DFT (PBEsol) run on In2Au4SbP [I4/mmm] (remark: doubtful) finished: density of states within about 0.2 eV of the Fermi level = 0.459 states/eV per atom
HSE06+D3(BJ) run on TiSnTaS6 [R3], under biaxial strain of +1.6% in the (0001) plane, other dimensions fixed finished: calculated band gap = 0.00 eV
BEEF-vdW run on NaRhS2 [R3m] finished: elastic Debye temperature = 326.8 K
MS-PBEl run on orthorhombic LaTiO3 [Pnma], +6.75% shear strain between [010] and [001] finished: density of states within about 0.4 eV of the Fermi level = 0.453 states/eV per atom
HSE06 hybrid DFT run on TiVCu [Cmmm] finished: calculated band gap = 0.00 eV
DFT (PBEsol) run on TaMnPt6 [P4/mmm] (remark: without LO-TO splitting) finished: top optical phonon = 197 cm-1
TPSS run on Mg2SnSiN4 [I-42m] finished: mean electron mass = 0.22 m_e
DFT-LDA run on YB12 (yttrium dodecaboride) [Fm-3m] (remark: doubtful: it includes the strain energy of another functional's geometry) finished: energy of formation = -0.29 eV/atom